DFT results

rev-vdW-DF2 gives niobium oxytrichloride (NbOCl<sub>3</sub>) (space group P4<sub>2</sub>/mnm, No. 136) (biaxially strained by -3.6% in the (001) plane) an energy relative to the unstrained cell of 8.344 meV/atom and a mean in-plane stress, positive in tension of -1.572 GPa. PET-OMat-S (machine-learned potential) predicts that ordered In<sub>1.5</sub>Ga<sub>0.5</sub>O<sub>3</sub> (space group R3, No. 146) (under biaxial strain of -3% in the (0001) plane, other dimensions fixed) has an energy relative to the unstrained cell of 30.83 meV/atom and a mean in-plane stress, positive in tension of -14.21 GPa. PET-OMat-S (machine-learned potential) gives TiTaCo2Al8 (space group Imm2) (+1% biaxial strain in the (001) plane) an energy relative to the unstrained cell of 2.193 meV/atom and a mean in-plane stress, positive in tension of 2.302 GPa. rigid-ion Morse (force field) predicts that Ge1 Mg2 O6 Sn1 (space group R3, No. 146) (+0.75% shear deformation between [0001] and [11-20]) has an energy relative to the unstrained cell of 0.108 meV/atom and a shear stress of 0.432 GPa. PET-OMat-S (machine-learned potential) gives zinc-blende boron arsenide (biaxially strained by -0.8% in the (001) plane) an energy relative to the unstrained cell of 1.788 meV/atom and a mean in-plane stress, positive in tension of -2.499 GPa. Tersoff (force field) gives Si3C (space group R3m) (-1% uniaxial strain along [0001]) an energy relative to the unstrained cell of 1.084 meV/atom and a uniaxial stress, positive in tension of -2.391 GPa. PET-OMAD-S (machine-learned potential) gives Zr2MoRu3Si3 (space group Amm2) (+0.75% biaxial strain in the (001) plane) an energy relative to the unstrained cell of 1.548 meV/atom and a mean in-plane stress, positive in tension of 2.297 GPa. GGA-PBEsol gives Ge7Sn (space group P3m1) (+2% biaxial strain in the (0001) plane) an energy relative to the unstrained cell of 7.897 meV/atom and a mean in-plane stress, positive in tension of 2.655 GPa.